Simulation summary

We ran DFT (r2SCAN) on InTe [Fm-3m] and found that its r²SCAN work of adhesion Wad with SrTiO3(001) is 0.18 J/m² and its wetting ratio on SrTiO3(001) (r2SCAN) is 0.45.